Computed values

## MnSb<sub>2</sub>F<sub>12</sub>, 2D sheet, -0.75% in-plane uniaxial strain perpendicular to the shortest lattice vector
DFT (PBEsol) results
valence band maximum below the vacuum level: 7.85 eV

## CdBrI, 2D sheet, +1.6% in-plane biaxial strain
PBE0@PBE results
remark: doubtful
valence band maximum below the vacuum level: 7.60 eV

## ordered GaTe<sub>0.5</sub>Se<sub>0.25</sub>S<sub>0.25</sub>, 2D sheet
DFT-LDA results
remark: doubtful
valence band maximum below the vacuum level: 5.12 eV

## ordered GeS<sub>0.25</sub>Se<sub>0.25</sub>Te<sub>0.5</sub>, 2D sheet, +1.6% in-plane biaxial strain
rev-vdW-DF2 results
valence band maximum below the vacuum level: 4.79 eV

## ZrSnN2Cl2, sheet, -2% biaxial strain in its plane
DFT (PBEsol) results
valence band maximum below the vacuum level: 6.90 eV

## ordered SnS<sub>0.5</sub>Se<sub>0.5</sub>, 2D sheet
DFT (PBE) results
remark: doubtful
valence band maximum below the vacuum level: 4.63 eV

## ordered Sn<sub>0.5</sub>Si<sub>0.25</sub>Ge<sub>0.25</sub>Se<sub>2</sub>, 2D sheet, +4.8% in-plane biaxial strain
PW91 results
valence band maximum below the vacuum level: 6.19 eV

## ordered GeSe<sub>0.5</sub>Te<sub>0.5</sub>, 2D sheet, +6% in-plane biaxial strain
r²SCAN+rVV10 results
valence band maximum below the vacuum level: 5.08 eV